{"compound": "monoclinic Mg₃MoN₄", "space_group": "P2/c, No. 13", "method": "a fit to the RPA's screening (on r2SCAN's bands)", "inverse range of the screening [Å⁻¹]": 1.40}
{"compound": "Zn2SeS", "space_group": "I-42d", "method": "a fit to the RPA's screening (on r2SCAN's bands)", "inverse range of the screening [Å⁻¹]": 1.25}
{"compound": "tetragonal BiOF (bismuth oxide fluoride)", "space_group": "I4₁md, No. 109", "method": "a fit to the RPA's screening (on r2SCAN's bands)", "inverse range of the screening [Å⁻¹]": 1.16}
{"compound": "orthorhombic BaTe₂O₇", "space_group": "Imma, No. 74", "method": "a fit to the RPA's screening (on r2SCAN's bands)", "inverse range of the screening [Å⁻¹]": 1.36}